Calculated properties

crystal; space group; system; theory; remark; result
RuAl (ruthenium aluminide); No. 221; free-standing [111] nanowire (d = 0.44 nm), 6 atoms/cell, cell formula Al3Ru3; r²SCAN; magnetic here, unlike the bulk, perhaps spuriously; "mean bond-length relaxation (d_relaxed − d_ideal)/d_ideal from the ideal cut -1.9 %; maximum wire width measured from nucleus to nucleus 2.8 Å"
noncentrosymmetric orthorhombic Pca2₁ polymorph of Hf0.5Zr0.5O2; -; (001) thin film under -2% biaxial strain, one quasirandom Hf16Zr16O64 supercell; PBEsol; not checked against measurements; "direction-averaged clamped-strain static permittivity 22.6; εzz^S (static, z along the film normal) 23.7; mean optical dielectric constant 5.34; clamped static relative permittivity along a (long axis) 19.8; b-axis static k value at fixed strain 24.2; static dielectric constant parallel to the polarization axis c at constant strain 23.7"
AlN; P63mc; wurtzite structure, in biaxial tension in (11-20), equal strains in the plane, free along its normal; r²SCAN; on a k-mesh that may miss the band edges; "computed Eg at 10% in-plane biaxial strain 2.82 eV; computed Eg at 12% in-plane biaxial strain 2.41 eV; computed Eg at 14% in-plane biaxial strain 2.03 eV; computed Eg at 16% in-plane biaxial strain 1.71 eV; computed Eg at 18% in-plane biaxial strain 1.45 eV; computed Eg at 20% in-plane biaxial strain 1.10 eV"
amorphous In-Ga-Zn oxide (In:Ga:Zn = 5:1:6); -; O atom (bonded to 3 In and 1 Zn at 2.05 to 2.44 Å), defect-free, quenched sample 2; r²SCAN with semicore states; "such values missed their lab check; a learned potential made the glass"; ¹⁷O quadrupolar coupling constant C_Q -2.74 MHz
Mg-doped Nb(110) (one substitutional Mg in the topmost layer); -; -; rev-vdW-DF2; -; "Δz of Mg from the topmost clean-surface atoms (positive outward) 0.41 Å; Mg offset from the lattice site 0.41 Å; shortest Mg–Nb distance 3.02 Å; Bader charge on Mg 1.13 e; maximum host-atom displacement 0.16 Å"
isolated Fe atom on defective free-standing ML 1H-NbS2 (one V_S, upper S sublayer); -; -; rev-vdW-DF2; the same calculation in r2SCAN+rVV10 missed its lab check; "Eb at the lowest-energy site, relative to the free atom (positive = bound) 4.34 eV; transition-state energy relative to the isolated atom, for passage through the sheet -2.61 eV; E_f at the lowest-energy site (μ_Fe = bulk Fe) 0.69 eV; energy at the through-sheet saddle point with respect to bulk iron 2.42 eV; energy of the lowest-energy site referenced to the adatom on the pristine sheet 0.36 eV; ΔETS for passing through the sheet (ref. adatom on pristine sheet) 2.10 eV"
hydroxylated monoclinic ZrO2(-111) facet bearing 4.5 bridging OH groups per square nanometer; -; "reaction [C4H10O3P]H* + MoO2Cl2 → [C4H10O3P]MoO2Cl* + HCl at a full inhibitor layer of butylphosphonic acid (bound by BuPO3H2 + OH* → PC4H10O3* + H2O; 4.5 per nm²), A = 1.33 nm², P = 10 Pa"; transition-state theory on rev-vdW-DF2//r²SCAN+rVV10; "not checked against measurements; an unconfirmed saddle; the reference layer relaxed to a lower form; with estimated vibrations"; "kB T² d ln k/dT for the reaction from the adsorbed state at 400 °C 0.84 eV; log10(k/s⁻¹) from the adsorbed state at 400 °C 6.2; log10 of the reactive sticking probability at 400 °C -8.0"
dehydrated a-SiO2 (strained, exposed Si sites, 1.4 free OH nm⁻²); -; C atom (bonded to 2 H, C and S) of intact adsorbed HexSH, surface coverage 0.69 nm⁻²; r²SCAN ΔSCF on r²SCAN+rVV10 geometries; "its lab check passed, but had no case like this; one small patch, and a learned potential made the glass; the surface is metastable, as it has a lower form"; C 1s binding energy (referenced to the vacuum level of the adsorbate-free surface, calibrated to one measured line) 292.14 eV
amorphous Al2O3 with 7.2 OH per nm²; -; "reaction AlMe3 → AlMe2* + Me* (AlMe3 = trimethylaluminium) at a full inhibitor layer of acetic acid (bound by AcOH + OH* → C2H3O2* + H2O; 5.4 per nm²), less one molecule per cell,, 1.11 nm² cell"; rev-vdW-DF2//r²SCAN+rVV10; "not checked against measurements; one patch of a glass that a learned potential made; other bonds change too; the reference layer relaxed to a lower form; the slab has a lower form"; E(adsorbed products) − E(separated reactants) 0.46 eV
aqueous cleavage of the Si-As bond of SiH2(OH)-AsH2 (a cluster model of arsenic-doped silicon) by HF; -; with 3 extra explicit water molecules and 1 M etchant, via an associative route; PBE0-D3(BJ)/SMD//B3LYP-D4; this method missed its lab check; "ΔG‡(25 °C, largest rise from reactants or any earlier minimum) 55.1 kJ/mol; log10 of the per-bond transition state theory rate in s⁻¹ at 25 °C in 1 M etchant 3.1"
InGaZnO4 with an amorphous structure; -; "Zn atom (bonded to 4 O; 2.78 Å from the defect) at an O vacancy holding one H (charge +1; as H on metal; the missing O was bonded to 1 Ga and 2 Zn; nearest metals Zn at 1.9 Å, Zn at 2.1 Å, Ga at 2.1 Å, Zn at 2.8 Å and In at 3.3 Å)"; r²SCAN; "not checked against measurements; a learned potential made the glass; includes a lasting rearrangement of the glass; without the cell's charged background, about 0.2 eV higher per unit of positive charge; with the core hole its sign may differ"; "Zn 1s BE shift (initial state only) vs. mean Zn BE of the defect-free film 0.18 eV; change in the atom's initial-state Zn 1s binding energy on introducing the defect 0.25 eV"
the Σ65 (970)[001] symmetric tilt grain boundary in bcc Mo; -; -; PBEsol; the same calculation in r2SCAN missed its lab check; grain boundary energy 1.490 J m⁻²